First-principles data

reactant complex of the gas-phase silylation Sc(N(CH3)2)3 + SiH4 → Sc(N(CH3)2)2(SiH3) + HN(CH3)2, singlet by ωB97X-D3(BJ) -> Sc-N distance (bond that the reaction breaks) 2.04 Å, Sc-N Mayer bond order (bond that the reaction breaks) 0.72, H-Si distance (bond that the reaction breaks) 1.48 Å, H-Si Mayer bond order (bond that the reaction breaks) 0.95, Sc-Si distance (bond that the reaction forms) 2.98 Å, Sc-Si Mayer bond order (bond that the reaction forms) 0.21
exit-channel complex of the gas-phase protolysis Sc(N(CH3)2)3 + HI ⟶ Sc(N(CH3)2)2I + HN(CH3)2, singlet by ωB97X-D3(BJ) -> Sc-N distance (bond that the reaction breaks) 2.28 Å, Sc-N Mayer bond order (bond that the reaction breaks) 0.38, H-I distance (bond that the reaction breaks) 3.59 Å, H-I Mayer bond order (bond that the reaction breaks) 0.00, Sc-I distance (bond that the reaction forms) 2.74 Å, Sc-I Mayer bond order (bond that the reaction forms) 0.89